Computed values

[optB88-vdW//r2SCAN+rVV10] a-HfO₂ with a surface OH coverage of 6.7 per nm², reaction [C3H3N2]H* + HfCl4 → [C3H3N2]HfCl3* + HCl at a full inhibitor layer of imidazole (bound by imidazole + OH* → C3H3N2* + H2O; 3.3 per nm²), 1.19 nm² cell (remark: not checked against measurements; one patch of a glass that a learned potential made): E(separated products) − E(separated reactants) = -0.65 eV
[rev-vdW-DF2//r2SCAN+rVV10] bare (100) face of TiN, reaction Ru(tmm)(CO)3 → Ru(tmm)(CO)2* + CO* (Ru(tmm)(CO)3 = tricarbonyl(trimethylenemethane)ruthenium) at a full inhibitor layer of 1-octanethiol (bound by OctSH → C8H17S* + ½ H2; 5.6 per nm²), less one molecule per cell,, 1.78 nm² cell (remark: not checked against measurements; the reference layer relaxed to a lower form): reaction energy to the adsorbed products, relative to the separated reactants = 1.79 eV
[rev-vdW-DF2//r2SCAN+rVV10] a-SiO₂ with a surface OH coverage of 4.1 per nm², reaction O-H* + RuO4 → O-RuO3(OH)* at a full inhibitor layer of (dimethylamino)dimethyl(octyl)silane (bound by SiMe2(nOct)(NMe2) + H* → SiC10H23* + C2H7N; 2.8 per nm²), 1.45 nm² cell (remark: not checked against measurements; one patch of a glass that a learned potential made; the slab has a lower form): reaction energy to the adsorbed products, relative to the separated reactants = 1.46 eV